* gallium mononitride, Fe-Li pair (Fe_Ga–Li_Ga), charge -2, spin 5/2, about Cs symmetry, nucleus: Ga with 4 N at 1.88 to 1.99 Å, 3.14 Å from the atom with the most spin, mean of 2 alike: HSE06 (remark: the isotropic part lacks core polarization) Fermi contact term for ⁶⁹Ga 15.8 MHz, ⁶⁹Ga anisotropic hyperfine parameter b (A∥ = a + 2b) 1.43 MHz
* beta-gallia, Li-on-Ga substitution (Li_Ga), charge -1, spin 1/2, on the Ga site with 4 O at a mean 1.84 Å, about Cs symmetry, nucleus: Ga with 4 O at 1.83 to 1.86 Å, 4.27 Å from the atom with the most spin: HSE06 (remark: the isotropic part lacks core polarization) Fermi contact term for ⁶⁹Ga -3.64 MHz, ⁶⁹Ga anisotropic hyperfine parameter b (A∥ = a + 2b) 0.23 MHz